{"formula": "Sb12SiO20", "sg": "I23", "xc": "r²SCAN", "density [g/cm^3]": 6.13, "energy above the convex hull of competing phases [meV atom⁻¹]": 69, "cohesion energy [eV/atom]": 4.27}
{"formula": "GaNb2O5", "sg": "P21/m", "xc": "r²SCAN", "calculated E_gap [eV]": 0.36}
{"formula": "ZrZnGe", "sg": "No. 62", "case": "(210) surface", "xc": "r²SCAN", "surface energy γ [J m-2]": 1.29}
{"formula": "Ta4WGe3", "sg": "I4/mcm", "xc": "r²SCAN", "modulus of rigidity [GPa]": 117, "elastic modulus [GPa]": 298}